VTeSe4 (C2/m), Sb substituting for Te, 1 in 6 / PBEsol+DMFT / maximum PM-phase persistent d-shell moment 1.489 μB / largest instantaneous d-electron local moment 2.207 μB
indium phosphide, (110) slab, 10.4 Å film / WC / ionization potential (IP) 5.14 eV [measured: ionisation energy = 5.69 eV ((110) face, photothreshold)]
PdIn2 (I4/mcm), neutral In vacancy, 24-atom cell / r²SCAN+SOC / DOS within ~0.4 eV of EF 0.386 states/eV per atom
Zr5BN4 (I4/m) / AM05 / DOS within ~0.4 eV of EF 0.283 states/eV per atom
WTa2Si2 (P4/mbm, tetragonal) / MACE-MPA-0 (machine-learned potential) / V/N 14.7 Å³ per atom
ordered Mg0.25Cd0.75S0.75Se0.25 (P3m1, trigonal) / HSE06 / formation energy per atom -0.96 eV per atom
ZnTi8 (I4/mmm, tetragonal), (100) slab, 8.6 Å film / vdW-DF2 / DOS within ~0.2 eV of EF 1.569 states/eV per atom
ZrSc2Mg2 (I4/mmm, tetragonal), (001) slab, 11.0 Å film / HSE06 / DOS within ~0.2 eV of EF 0.667 states/eV per atom
CuSr2Ba2 (P4/mmm, tetragonal), point defect Cu_i^×, 30-atom cell, from the pure elements / PET-OMAD-S (machine-learned potential) / defect formation energy 0.29 eV
PtNiCo6Fe6 (Amm2, orthorhombic) / EAM (force field) / Debye characteristic temperature from elastic data 314.5 K
Ga6Au3Sr2 (P31m, trigonal), point defect Au_i^×, 33-atom cell, from the pure elements / HSE06 (remark: doubtful: it includes the strain energy of another functional's geometry) / defect formation energy 0.68 eV
PbLi2K2O4 (C2/m, monoclinic), point defect Vac_K^×, 27-atom cell / r2SCAN / cell spin magnetic moment 1 μB / highest spin magnetic moment among all atomic sites 0.532 μB
ordered Hf0.75Ti0.25S0.5Se1.5 (P3m1, trigonal), point defect Sb_Se (site 4 of 6), 1 in 18 / r²SCAN+D3(BJ)-ATM+SOC (remark: doubtful: it includes the strain energy of another functional's geometry) / substitutional energy 2.86 eV
Al2PAs (Pca21), (100) surface, 3.4 Å film / mTASK / ionization potential (IP) 6.01 eV
Co3Ir3W2 (Amm2, orthorhombic) / PBEsol+DMFT / maximum PM-phase persistent d-shell moment 0.329 μB / largest instantaneous d-electron local moment 1.498 μB
Pb3S2Se (Immm), (100) surface, 4.2 Å film / LAK / CBM depth below vacuum 2.95 eV
CsCdVCl6 (P312), neutral Cl interstitial, 27-atom cell / r2SCAN / max. displacement of host atoms 1.311 Å
NbCrW2Os12 (P3m1) / PBEsol / V/N 14.2 Å³ per atom
orthorhombic potassium niobate, point defect Si_O (6-fold site), 1 in 18 / TPSSh (remark: doubtful) / computed widest DOS gap near the Fermi level EF 1.135 eV
ordered Ga0.5Al0.5As0.5Sb0.5 (R3m, rhombohedral), (11-20) slab, 4.2 Å film / HSE06 (remark: doubtful: it includes the strain energy of another functional's geometry) / surface energy 0.48 J/m^2
Ti3AgCu4 (Pmm2), Ni substituting for Ag, 1 in 4 / r2SCAN / substitutional energy -0.61 eV
MoTiSe4 (Cm, monoclinic), point defect Se_Mo^×, 36-atom cell / TM / DOS within ~0.4 eV of EF 0.473 states/eV per atom
Li2RbF3 (I4/mmm, tetragonal), point defect Vac_F^× (4-fold site), 30-atom cell / r2SCAN / mean radial displacement of the defect's first coordination shell (positive outward) 0.094 Å / max. displacement of host atoms 0.094 Å
4H-silver (P63/mmc, hexagonal), (11-20) slab, 4.3 Å film / LDA (remark: doubtful: it includes the strain energy of another functional's geometry) / surface energy 1.36 J/m^2 [measured: Ag (Fm-3m): mean surface energy = 1.14 J/m² (crystal-vapor)]